First-principles data

When initially unpassivated TiN(100) with oxygen adsorbed to an areal density of 8.4 atoms/nm² (0.71 nm² slab cell) is calculated with rev-vdW-DF2//r2SCAN+rVV10 (remark: a rebuilt layer, which a real surface needn't reach; the slab may be too thin), the work function Φ is 5.58 eV and the ΔΦ relative to the unmodified surface is 2.39 eV.
We ran HSE06 on r2SCAN geometries on an O atom (bonded to 3 In and 1 Ga; 3.19 Å from the defect) at an O vacancy (charge 0; the missing O was bonded to 2 In and 1 Ga; nearest metals Ga at 1.4 Å, In at 1.8 Å, In at 2.3 Å, Zn at 2.7 Å and Zn at 3.4 Å) in amorphous oxide with a metal composition of In:Ga:Zn = 4:2:3 (remark: such values missed their lab check; a learned potential made the glass) and found that its ¹⁷O NMR quadrupolar coupling parameter C_Q is -2.81 MHz.
When the In-Pd pair (In on Ag's site and Pd on Ag's site) in Ag (space group Fm-3m) (108-site supercell, 2.79 Å apart, on lattice sites 2.90 Å apart, sharing 4 host neighbours) is calculated with DFT-r2SCAN (remark: this method missed its lab check on indium's pairs in Cu and Ag), the binding energy Eb (positive values indicate an attractive interaction) is 0.110 eV.
We ran transition-state theory on r2SCAN+rVV10 on the reaction Si-N + CH3OH → Si-OCH3 + H-N of one molecule with one Si-N bond in hydrogenated amorphous SiCN with 39 atomic percent hydrogen (simulated as Si₃₆N₂₂C₂₈H₅₄) (attack on Si with 2 N and 2 C neighbours at one 1.77 Å bond selected for a low-lying transition state, the departing N having 1 H and 2 Si neighbours at 116° and 118° to the bond) (remark: not checked against measurements; the glass is a bond-switching model; may be several orders of magnitude too high; the attacked bond doesn't fully break; no tunnelling or back reaction) and found that its log10 of the first-order rate constant in s⁻¹ at 25 °C for a molecule adjacent to the bond is -2.7 and its log10 per-bond rate (s⁻¹, equilibrated with 1 bar of gas, 25 °C) is -2.7.
When the reaction CpH* → (Cp)* + H* on Ni-terminated δ-Ni2Si(100) (axes b < a < c) is calculated with harmonic transition-state theory on RPBE//rev-vdW-DF2, the log10 of the rate constant of the forward reaction in s⁻¹ at 200 °C is 2.4, the log10 of the rate constant of the forward reaction in s⁻¹ at 300 °C is 4.4, the log10 of the rate constant of the forward reaction in s⁻¹ at 400 °C is 5.7, the log10 of the backward rate constant in site⁻¹ s⁻¹ at 300 °C and unit coverages is 6.1 and the log10 of the reaction probability per gas-surface collision at 300 °C is -5.4.
When wurtzite AlN containing 8.33 at.% scandium relative to total cations ((0001) film, 0% biaxial strain, Al₄₄Sc₄N₄₈ SQS cell, homogeneous polarization switching via the h-BN-like structure) is calculated with DFT-PBEsol (remark: not checked against measurements), the polarization reversal barrier is 338.8 meV per formula unit and the end-point energy difference of the switching path (final minus initial) at fixed dopant arrangement is 0.0 meV per formula unit.
We ran ωB97X-D3(BJ) on the gas-phase reaction Si(CH3)3(OCH3) + Si(OH)(NH2)3 → Si(CH3)3(OSi(NH2)3) + CH3OH (second reactant: a molecular model of a silanol on nitride; surface modeled: silicon nitride) and found that its ΔS of reaction at 1 bar and 298 K is -18.9 J/(mol K) and its ZPE correction to ΔH_rxn is 0.9 kJ/mol.
We ran LAK on r2SCAN geometries on an In atom (neighbours O at 2.10, 2.11, 2.19, 2.21, 2.22 and 2.33 Å; nearest metal In at 3.00 Å; 3.0 Å from the defect) at interstitial H (charge 0; as H on metal; nearest metals Zn at 1.7 Å, Zn at 2.0 Å, In at 2.9 Å, In at 3.0 Å and In at 3.2 Å) in amorphous oxide with a metal composition of In:Ga:Zn = 3:1:1 (remark: a learned potential made the glass; the structure isn't a minimum in HSE06; the isotropic part lacks core polarization; this form is never the stable one in HSE06) and found that its A_iso(¹¹⁵In) is -65.4 MHz, its A_min(¹¹⁵In) (hyperfine principal value of smallest magnitude) is -64.4 MHz, its ¹¹⁵In hyperfine coupling tensor principal component (intermediate in magnitude) is -64.7 MHz and its ¹¹⁵In A-tensor principal value (largest by absolute value) is -67.2 MHz.
We ran PBE0-D3(BJ)/SMD//B3LYP-D4 with 12 explicit outer waters on [SnCl₂(OH)₄]2- + Cl- + H+ = [SnCl₃(OH)₃]2- + H₂O (aqueous) (remark: not checked against measurements, and ωB97M-V/SMD's mean absolute error on binding constants is 1.8 log units) and found that its logarithmic equilibrium constant log K at 25 °C is 3.0.
When GaH₂(OH₂)⁺ → GaH(OH₂)⁺ + H (gas phase) is calculated with ωB97M-V//ωB97X-D3(BJ) (remark: not checked against measurements), the ΔE of dissociation at 0 K is 3.37 eV.
We ran LAK + Landauer transport on the (133) twin boundary in C54 TiSi2 (with a the shortest axis and c the longest) (remark: the same calculation in r2SCAN missed its lab check on pure metals' clean boundaries) and found that its RA product is 1.72 fΩ m², its R̄ is 51.9 % and its G/A (Landauer) is 0.3015 ×10¹⁵ S/m².
We ran r2SCAN+rVV10 on zinc blende Al0.75Sc0.25N with Hf on 12.5% of the cation sites and compensating vacancies on 4.17% of the cation sites (stress-free, one quasi-random Al28Sc12Hf6N48 cell) and found that its mean Al charge state from Bader partitioning, positive for electron loss is 2.48 e, its mean Sc charge state from Bader partitioning, positive for electron loss is 1.88 e, its mean Hf charge state from Bader partitioning, positive for electron loss is 2.29 e and its mean N charge state from Bader partitioning, positive for electron loss is -2.20 e.
When Si (Fd-3m) with Bi on 0.781% of the Si sites (3.9×10²⁰ cm⁻³) (periodic array of neutral dopants, at the undoped r2SCAN lattice, no spin-orbit coupling) is calculated with LAK on r2SCAN geometries (remark: not checked against measurements), the dopant scattering strength for electrons 0.04 eV from the band edge at scattering vector 0.58 Å⁻¹, as rms matrix element times cell volume is 55 eV Å³.
When polar o-ZrO₂ (Pca21) with 12.5% Y on the cation sublattice in adjacent-site clusters and 3.12% compensating vacancies on the O sublattice (unstressed Zr₂₈Y₄O₆₂ supercell, single-domain, long axis labelled 1, positive 3 along the polarization relative to the fluorite parent phase) is calculated with DFT-HSE06 (remark: not checked against measurements; the polar phase is strongly distorted), the C44 is 70 GPa, the C55 is 58 GPa and the C66 is 87 GPa.
When a C atom (in a molecule with no bond to the surface; bonded to 3 F and C) of intact adsorbed CF3COOH on amorphous Al2O3 with 7.2 OH per nm² (coverage 0.90 per nm²) is calculated with PBEsol ΔSCF on r2SCAN+rVV10 geometries (remark: not checked against measurements; one small patch, and a learned potential made the glass; the surface is metastable, as it has a lower form; at best metastable, as a reacted form is lower), the C 1s XPS chemical shift referenced to the C atom bonded to C and 3 F in the free CF₃COOH molecule is -1.21 eV.
When N4 Si3 (space group P6₃/m) (β-Si₃N₄ type, [0001] tension, other stress components relaxed) is calculated with DFT-r2SCAN, the true axial stress σt under 26.9% tensile strain is 55.8 GPa.
When a two-atom system of uncharged Be and Cu in free space (pair energy minus the sum of the isolated-atom energies, lowest state found) is calculated with scalar-relativistic LDA (remark: not checked against measurements), the E_int at R = 1.4 Å is 1.082 eV, the E_int at R = 1.5 Å is -0.243 eV, the E_int at R = 1.6 Å is -1.112 eV and the E_int at R = 1.8 Å is -1.963 eV.
When one O atom captured by the Al monovacancy in Al1 Ru1 (space group Pm3̄m) is calculated with PBEsol on rescaled r2SCAN geometries (remark: not checked against measurements; the lone vacancy reconstructs, with one Ru atom moved from its own site to a site of Al), the log10 of the vacancy concentration per host atom required to trap 50% of the O at 100 °C is -13.8, the log10 of the vacancy concentration per host atom required to trap 50% of the O at 400 °C is -7.9 and the log10 of the vacancy concentration per host atom required to trap 50% of the O at 800 °C is -5.2.
When a Ga atom (neighbours O at 1.86, 1.87, 1.87 and 1.89 Å; H at 1.95 Å; nearest metal Ga at 2.72 Å; 1.95 Å from the defect) at an O vacancy holding two H (charge +1; as two H on metals; the missing O was bonded to 2 Ga and 2 Zn; nearest metals Ga at 2.2 Å, Zn at 2.4 Å, Ga at 2.4 Å, Zn at 2.6 Å and Ga at 3.6 Å) in amorphous Ga-Zn mixed oxide with a molar Ga-to-Zn ratio of 2:1 is calculated with HSE06 on r2SCAN geometries (remark: a learned potential made the glass; this form is never the stable one in HSE06), the l = 0 component of the spin population in the atom's PAW augmentation sphere is -0.010 electrons, the p spin population ρp inside the atom's PAW sphere is -0.006 electrons and the d-orbital spin population in the atom's PAW sphere is 0.015 electrons.
When the aqueous cleavage of the Si-O bond of SiF3-OSi(OH)3 (a cluster model of SiO2) by H2SO4 (3 further explicit waters, etchant at 1 mol/L, its parts already together, associative path) is calculated with ωB97M-V/C-PCM//B3LYP-D4 (remark: this method missed its lab check), the complexation free energy at 25 °C (reactant complex minus separated reactants) is 7.7 kJ/mol, the Gibbs energy change from the separated reactants to the first intermediate (adduct) at 25 °C is 22.1 kJ/mol, the Gibbs free energy change ΔG on going from the separated reactants to the second TS (Si–O bond formation) at 25 °C is 60.0 kJ/mol, the Gibbs energy ΔG of the 2nd intermediate (addition complex) relative to the infinitely separated reactants at 25 °C is 41.8 kJ/mol, the Int3 adduct free energy vs. free reactants (25 °C) is 52.2 kJ/mol and the ΔG(TS4) vs. separated reactants (Si–O cleavage, 25 °C) is 62.3 kJ/mol.
We ran DFT-PBEsol on rutile-type TiO₂ with 2 substitutional Al on the Ti sublattice and 1 vacancy on the O sublattice per 8-formula-unit cell (P1 configuration, lowest in energy of those found, (101) film with in-plane lattice 50% of the way from unstrained to SnO₂-matched, ideal rutile setting) (remark: the same calculation in PBEsol on the r2SCAN+rVV10 structure missed its lab check) and found that its electronic dielectric constant along a is 5.27, its optical dielectric constant along the b axis is 5.30 and its ε^∞_cc is 6.38.
When one impact of a neutral 30 eV Ar atom on graphite(0001) (incident along the normal, aimed at a point 0.1 Å from the middle of the widest gap between the top atoms, on a line that passes 1.32 Å from C at the top and 1.36 Å from C at the top, slab at 0 K, depths below the host's highest atom, negative above it) is calculated with r2SCAN molecular dynamics (remark: one trajectory, not a mean), the projectile depth at 64.2 fs is -1.66 angstrom, the projectile depth at 82.4 fs is -2.34 angstrom and the projectile depth at 98 fs is -2.95 angstrom.
When the reaction Sn* + F* + HCOOH(g) → Sn(HCOO)* + HF(g) at a top Sn atom (originally bonded to 6 F) on SnF4(001) (1.65 nm² cell) is calculated with RPBE//r2SCAN+rVV10 (remark: not checked against measurements), the reaction energy of the ligand's uptake is 0.30 eV.
We ran HSE06-D3(BJ)//r2SCAN+rVV10 on tricarbonyl(trimethylenemethane)ruthenium adsorbed on a full inhibitor layer of HCOOH (bound by HCOOH + OH* → CHO2* + H2O; 1.4 per nm²) on methylated amorphous SiO₂ with 2.8 Si-CH₃/nm² and 1.4 OH/nm² (model of SiOCH) (in-plane cell area 1.45 nm²) (remark: not checked against measurements; one patch of a glass that a learned potential made; the slab may have a lower form) and found that its adsorption energy for molecular (undissociated) adsorption, negative if favourable is -0.57 eV.
We ran a collision-limit estimate on PBE0-D3(BJ) with Lindemann falloff on the gas-phase reaction Ir(EtCp)(cod) → Ir(EtCp) + cod (cod: 1,5-cyclooctadiene) (remark: not checked against measurements; the products need a change of spin) and found that its upper-limit log10 k (k in s⁻¹) at 300 °C with 100 Pa of N₂ as bath gas is -23.3.
When antipolar orthorhombic (Pbca) Hf0.5Zr0.5O2 with Ba on 9.38% of the cation sites and compensating vacancies on 4.69% of the O sites (stress-free, one quasi-random Zr15Hf14Ba3O61 cell) is calculated with DFT-PBEsol (remark: not checked against measurements; a more distorted form of the stress-free polar phase is lower), the energy relative to the polar orthorhombic Pca2_1 phase is -12.0 meV per formula unit.
We ran ωB97M-V on the gas-phase reaction TaF4(OiPr) → TaHF4 + Me2CO (remark: not checked against measurements; the saddle lies below the separated products) and found that its one-step activation enthalpy at 298 K is 155.8 kJ/mol, its ΔG‡ (298 K, 1 bar), one step is 164 kJ/mol, its ΔG‡ (500 K, 1 bar), one step is 167 kJ/mol, its ΔG‡ (700 K, 1 bar), one step is 171 kJ/mol and its one-step activation entropy at 298 K and 1 bar is -26 J/(mol K).
When an O atom (bonded to 2 In, 1 Ga and 1 Zn at 1.86 to 2.35 Å) in amorphous InGaZnO₄ quenched at 270 K/ps (defect-free, melt-quenched sample 3) is calculated with LAK on r2SCAN geometries (remark: such values missed their lab check; a learned potential made the glass), the ¹⁷O NMR quadrupolar coupling parameter C_Q is -1.82 MHz.
We ran transition-state theory on r2SCAN-D4//PBE0-D3(BJ) on the gas-phase reaction MoOF3 + H2 → Mo(O)HF2 + HF (remark: not checked against measurements) and found that its log10(k′/s⁻¹), with k′ the pseudo-first-order rate constant at 100 Pa co-reactant and 200 °C is -6.0, its log10(k′/s⁻¹), with k′ the pseudo-first-order rate constant at 100 Pa co-reactant and 300 °C is -4.3 and its log10(k′/s⁻¹), with k′ the pseudo-first-order rate constant at 100 Pa co-reactant and 400 °C is -3.1.
We ran r2SCAN-D4//ωB97X-D3(BJ) on gaseous MoFCl⁺ (quartet, cation of: chlorofluoromolybdenum) (remark: the doublet is spin-contaminated, so the true gap may differ much) and found that its relative electronic energy of the doublet state (quartet = 0) is 0.53 eV.
We ran r2SCAN-D4/SMD//B3LYP-D4 on the aqueous cleavage of the As-O bond of As(OH)2-OAs(OH)2 (a cluster model of the native oxide of a III-V compound of As) by HF2⁻ (3 more waters included explicitly, 1 mol dm⁻³ etchant, proceeds directly with no adduct) (remark: this method missed its lab check) and found that its complexation free energy at 25 °C (reactant complex minus separated reactants) is -8.8 kJ/mol, its Gibbs free energy of the transition state (As–F formation, As–O cleavage and H transfer) relative to the separated reactants at 25 °C is 45.3 kJ/mol and its relative Gibbs energy of the post-reaction complex (25 °C, separated reactants as zero) is -3.8 kJ/mol.
We ran r2SCAN+rVV10 on one Bi atom on free-standing single-layer 1T-PtSe₂ with one Pt atom removed (binding site reached from above the sheet) and found that its net Bader charge of Bi is 0.83 e, its m_Hirshfeld(Bi) is 0.23 Bohr magnetons, its total magnetization is 1 Bohr magnetons, its shortest bismuth–selenium distance is 2.66 angstrom and its shortest bismuth–platinum distance is 2.76 angstrom.